First-principles data

When ordered In0.5Ga0.5As0.5Sb0.5 in P3m1, #156 (-0.5% biaxial strain in the (0001) plane) is calculated with GGA-PBE, the strain along the (0001) plane normal is 0.232 %.
When ordered Hf0.75Ti0.25O2 in I-42m, #121 (-2.4% uniaxial strain along [110]) is calculated with r²SCAN, the mean strain normal to the load axis is 1.197 %.
When TiMoN2 (titanium molybdenum nitride) in R-3m, #166 is calculated with rev-vdW-DF2, the mean density of states in a window of roughly ±0.2 eV centred on EF is 0.570 states/eV per atom and the ⟨vF⟩ is 5.084 10⁵ m/s.
When Al3As2Sb in P3m1 (+0.5% biaxial strain in the (10-10) plane) is calculated with r²SCAN (remark: doubtful), the electron effective mass is 0.34 m_0.
When W2CrAlN2 (tungsten chromium aluminum nitride) in P4mm, #99 (-1% biaxial strain in the (001) plane) is calculated with GGA-PBEsol, the strain along the (001) plane normal is 1.960 %.
When SnGe2SiO8 in C2/m is calculated with MS2, the volume per atom is 10 Å³/atom.
When MgSnN2 (magnesium tin nitride) in P3m1, #156 is calculated with PET-OMat-S (machine-learned potential), the bulk modulus B is 111 GPa.
We ran RPBE on CsGaRe2O6 in P4/mmm (+2.25% shear strain between [100] and [001]) and found that its mean density of states in a window of roughly ±0.2 eV centred on EF is 0.559 states/eV per atom, its spin polarisation near the Fermi level is -20.67 % and its largest local magnetic moment (spin contribution) is 0.131 μ_B.